Compound, System, Theory, Remark, Result
CdTe (F-43m) at a substitutional Al doping level of 4.5×10²⁰ cm⁻³ (Cd-site dopant fraction x = 3.12%), "periodic array of neutral dopants, at the undoped r2SCAN+rVV10 lattice, no spin-orbit coupling", HSE06 on r2SCAN geometries, not checked against measurements; the sampled k-points may miss some valleys, penetration of the Fermi level into the conduction band 1.032 eV
P42/mnm SnO2 containing 5.7×10²⁰ I atoms/cm³ in place of 1.04% of the O atoms, "periodic array of neutral dopants, at the undoped r2SCAN lattice, site symmetry m, no spin-orbit coupling", TASK on r2SCAN geometries, "not checked against measurements; another form is close in energy, and other methods may prefer it", penetration of the Fermi level into the conduction band 0.814 eV
MgZnO2 (Pmc21) with Ga on 6.25% of the Mg sites (1.3×10²¹ cm⁻³), "ordered alloy, periodic array of neutral dopants, at the undoped r2SCAN lattice, no spin-orbit coupling", HSE06 on r2SCAN geometries, not checked against measurements, ε_F − ε_c for rigid undoped-host bands at matched electron concentration 1.103 eV; rigid-band density of states at the Fermi level of the undoped host at the same electron concentration 2.2e+21 per eV per cm³
"γ-InSe in space group R3m with Si on 3.12% of its In sites, N(Si) = 5.3×10²⁰ cm⁻³", "bulk layered crystal, periodic array of neutral dopants, site beside 3 Se and 1 In (in its layer's upper half, along z), at the undoped r2SCAN+rVV10 lattice, site symmetry 3m, no spin-orbit coupling", TASK on r2SCAN+rVV10 geometries, "not checked against measurements; another form is close in energy, and other methods may prefer it", ε_F − ε_c for rigid undoped-host bands at matched electron concentration 0.687 eV; rigid-band density of states at the Fermi level of the undoped host at the same electron concentration 4.5e+21 per eV per cm³
MgZnO2 (Pmc21) with Hf on 3.12% of the Mg sites (6.6×10²⁰ cm⁻³), "ordered alloy, periodic array of neutral dopants, at the undoped r2SCAN lattice, no spin-orbit coupling", TASK on r2SCAN geometries, not checked against measurements, ε_F − ε_c for rigid undoped-host bands at matched electron concentration 1.021 eV; rigid-band density of states at the Fermi level of the undoped host at the same electron concentration 2.3e+21 per eV per cm³
α-Ga2O3 (R-3c) doped with Hf on 6.25% of the Ga sites (2.6×10²¹ cm⁻³), "periodic array of neutral dopants, at the undoped r2SCAN lattice, no spin-orbit coupling", r²SCAN, not checked against measurements, penetration of the Fermi level into the conduction band 1.683 eV
O-site-doped In2O3 (Ia-3) with [F]/([F] + [O]) = 1.04% (4.8×10²⁰ cm⁻³), "periodic array of neutral dopants, at the undoped r2SCAN lattice, no spin-orbit coupling", r²SCAN, not checked against measurements, "E_F relative to the CB edge (undoped host, equal number of excess electrons, jellium countercharge) 0.846 eV"
α-Ga2O3 (R-3c) doped with F on 4.17% of the O sites (2.6×10²¹ cm⁻³), "periodic array of neutral dopants, at the undoped r2SCAN lattice, no spin-orbit coupling", r²SCAN, not checked against measurements, "E_F relative to the CB edge (undoped host, equal number of excess electrons, jellium countercharge) 1.813 eV"
cubic SrTiO3 (Pm-3m) with Nb on 6.25% of the Ti sites (1.0×10²¹ cm⁻³), "periodic array of neutral dopants, at the undoped r2SCAN lattice, no spin-orbit coupling", LAK on r2SCAN geometries, not checked against measurements; forms that distort the whole host were lower, ε_F − ε_c for rigid undoped-host bands at matched electron concentration 0.147 eV; rigid-band density of states at the Fermi level of the undoped host at the same electron concentration 1.3e+22 per eV per cm³
"2H-CdS (P6₃mc) with Al substituting for 2.78% of the Cd, 5.5×10²⁰ cm⁻³", "periodic array of neutral dopants, at the undoped r2SCAN+rVV10 lattice, no spin-orbit coupling", TASK on r2SCAN geometries, not checked against measurements, penetration of the Fermi level into the conduction band 0.813 eV
"2H-CdSe (P6₃mc) with Ga substituting for 2.78% of the Cd, 4.9×10²⁰ cm⁻³", "periodic array of neutral dopants, at the undoped r2SCAN+rVV10 lattice, no spin-orbit coupling", HSE06 on r2SCAN geometries, not checked against measurements, "E_F relative to the CB edge (undoped host, equal number of excess electrons, jellium countercharge) 1.124 eV"
"HfS2, P-3m1 phase, with 1.04% of S replaced by Cl (3.1 × 10^20 cm^-3)", "bulk layered crystal, periodic array of neutral dopants, at the undoped r2SCAN+rVV10 lattice, no spin-orbit coupling", TASK on r2SCAN+rVV10 geometries, not checked against measurements, ε_F − ε_c for rigid undoped-host bands at matched electron concentration 0.074 eV; rigid-band density of states at the Fermi level of the undoped host at the same electron concentration 6.8e+21 per eV per cm³
"heavily silicon-doped AlP (F-43m, 1.5×10²¹ dopant atoms/cm³ on 6.25% of the aluminum sites)", "periodic array of neutral dopants, at the undoped r2SCAN lattice, no spin-orbit coupling", TASK on r2SCAN geometries, not checked against measurements, ε_F − ε_c for rigid undoped-host bands at matched electron concentration 0.550 eV; rigid-band density of states at the Fermi level of the undoped host at the same electron concentration 5.1e+21 per eV per cm³
"S-doped GaAlAs2 (P-4m2, 3.12% of As sites substituted, 6.8×10²⁰ cm⁻³)", "ordered alloy, periodic array of neutral dopants, at the undoped r2SCAN lattice, no spin-orbit coupling", LAK on r2SCAN geometries, not checked against measurements; the sampled k-points may miss some valleys, "E_F relative to the CB edge (undoped host, equal number of excess electrons, jellium countercharge) 0.388 eV"
"InGaZnO4:Re (R3m, 11.1% substitution on the In site, [Re] = 1.4×10²¹ cm⁻³)", "crystal with Ga and Zn in separate layers, periodic array of neutral dopants, at the undoped r2SCAN lattice, no spin-orbit coupling", r²SCAN, not checked against measurements, "E_F relative to the CB edge (undoped host, equal number of excess electrons, jellium countercharge) 1.344 eV"
ZnO (P63mc) with Bi on 2.78% of the Zn sites (1.2×10²¹ cm⁻³), "periodic array of neutral dopants, at the undoped r2SCAN lattice, no spin-orbit coupling", r²SCAN, not checked against measurements, ε_F − ε_c for rigid undoped-host bands at matched electron concentration 1.216 eV; rigid-band density of states at the Fermi level of the undoped host at the same electron concentration 2e+21 per eV per cm³
rutile GeO2 (P42/mnm) doped with Sb on 6.25% of the Ge sites (2.2×10²¹ cm⁻³), "periodic array of neutral dopants, at the undoped r2SCAN lattice, no spin-orbit coupling", HSE06 on r2SCAN geometries, not checked against measurements, penetration of the Fermi level into the conduction band 1.555 eV
"2H-CdS (P6₃mc) with I substituting for 2.78% of the S, 5.5×10²⁰ cm⁻³", "periodic array of neutral dopants, at the undoped r2SCAN+rVV10 lattice, no spin-orbit coupling", TASK on r2SCAN geometries, not checked against measurements, penetration of the Fermi level into the conduction band 0.822 eV
MgZnO2 (Pmc21) with Sb on 3.12% of the Mg sites (6.6×10²⁰ cm⁻³), "ordered alloy, periodic array of neutral dopants, at the undoped r2SCAN lattice, no spin-orbit coupling", r²SCAN, not checked against measurements, "E_F relative to the CB edge (undoped host, equal number of excess electrons, jellium countercharge) 0.754 eV"
"ZnO:As (P63mc, [As] = 1.2×10²¹ cm⁻³, 2.78% of Zn sites)", "periodic array of neutral dopants, at the undoped r2SCAN lattice, site symmetry m, no spin-orbit coupling", HSE06 on r2SCAN geometries, "not checked against measurements; another form is close in energy, and other methods may prefer it", penetration of the Fermi level into the conduction band 1.018 eV
In2O3 (Ia-3) with Se on 6.25% of the In sites (1.9×10²¹ cm⁻³), "periodic array of neutral dopants, site beside 6 O, at the undoped r2SCAN lattice, site symmetry 1, no spin-orbit coupling", r²SCAN, "not checked against measurements; another form is close in energy, and other methods may prefer it", "E_F relative to the CB edge (undoped host, equal number of excess electrons, jellium countercharge) 1.702 eV"
MgZnO2 (Pmc21) with 12.5% of the Mg sites occupied by In (2.6×10²¹ cm⁻³), "ordered alloy, periodic array of neutral dopants, at the undoped r2SCAN lattice, no spin-orbit coupling", HSE06 on r2SCAN geometries, not checked against measurements, "E_F relative to the CB edge (undoped host, equal number of excess electrons, jellium countercharge) 1.692 eV"
"γ-InSe in space group R3m with Cl on 2% of its Se sites, N(Cl) = 3.4×10²⁰ cm⁻³", "bulk layered crystal, periodic array of neutral dopants, site beside 3 In (in its layer's upper half, along z), at the undoped r2SCAN+rVV10 lattice, no spin-orbit coupling", LAK on r2SCAN+rVV10 geometries, not checked against measurements, ε_F − ε_c for rigid undoped-host bands at matched electron concentration 0.608 eV; rigid-band density of states at the Fermi level of the undoped host at the same electron concentration 4e+21 per eV per cm³
ZnSe (F-43m) at a substitutional Al doping level of 3.4×10²⁰ cm⁻³ (Zn-site dopant fraction x = 1.56%), "periodic array of neutral dopants, at the undoped r2SCAN lattice, no spin-orbit coupling", LAK on r2SCAN geometries, not checked against measurements, "E_F relative to the CB edge (undoped host, equal number of excess electrons, jellium countercharge) 0.803 eV"
Zn2SnO4 (P4122) with 6.25% of the O sites occupied by Cl (3.1×10²¹ cm⁻³), "periodic array of neutral dopants, site beside 3 Zn and 1 Sn, at the undoped r2SCAN lattice, no spin-orbit coupling", TASK on r2SCAN geometries, not checked against measurements, penetration of the Fermi level into the conduction band 1.737 eV
cubic SrTiO3 (Pm-3m) with Y on 12.5% of the Sr sites (2.1×10²¹ cm⁻³), "periodic array of neutral dopants, at the undoped r2SCAN lattice, no spin-orbit coupling", TASK on r2SCAN geometries, not checked against measurements; forms that distort the whole host were lower, ε_F − ε_c for rigid undoped-host bands at matched electron concentration 0.203 eV; rigid-band density of states at the Fermi level of the undoped host at the same electron concentration 1.7e+22 per eV per cm³
"heavily sulfur-doped BP (F-43m, 1.3×10²¹ dopant atoms/cm³ on 3.12% of the phosphorus sites)", "periodic array of neutral dopants, at the undoped r2SCAN lattice, no spin-orbit coupling", TASK on r2SCAN geometries, not checked against measurements, penetration of the Fermi level into the conduction band 0.304 eV
P6₃mc phase of ZnO with 1.39% of its zinc atoms replaced by phosphorus (5.9×10²⁰ cm⁻³), "periodic array of neutral dopants, at the undoped r2SCAN lattice, site symmetry 3m, no spin-orbit coupling", LAK on r2SCAN geometries, not checked against measurements, "E_F relative to the CB edge (undoped host, equal number of excess electrons, jellium countercharge) 1.442 eV"
wurtzite CdSe (P63mc) with Br on 1.39% of the Se sites (2.4×10²⁰ cm⁻³), "periodic array of neutral dopants, at the undoped r2SCAN+rVV10 lattice, no spin-orbit coupling", TASK on r2SCAN geometries, not checked against measurements, penetration of the Fermi level into the conduction band 0.678 eV
cubic SrTiO3 (Pm-3m) doped with Cl on 2.08% of the O sites (1.0×10²¹ cm⁻³), "periodic array of neutral dopants, at the undoped r2SCAN lattice, no spin-orbit coupling", LAK on r2SCAN geometries, not checked against measurements; forms that distort the whole host were lower, penetration of the Fermi level into the conduction band 0.151 eV
In-site-doped In2O3 (Ia-3) with [Pb]/([Pb] + [In]) = 1.56% (4.8×10²⁰ cm⁻³), "periodic array of neutral dopants, site beside 6 O, at the undoped r2SCAN lattice, site symmetry 2, no spin-orbit coupling", LAK on r2SCAN geometries, "not checked against measurements; another form is close in energy, and other methods may prefer it", "E_F relative to the CB edge (undoped host, equal number of excess electrons, jellium countercharge) 0.814 eV"
P6₃mc phase of GaN with 1.39% of its gallium atoms replaced by zirconium (6.1×10²⁰ cm⁻³), "periodic array of neutral dopants, at the undoped r2SCAN lattice, no spin-orbit coupling", r²SCAN, not checked against measurements, ε_F − ε_c for rigid undoped-host bands at matched electron concentration 0.968 eV; rigid-band density of states at the Fermi level of the undoped host at the same electron concentration 1.3e+21 per eV per cm³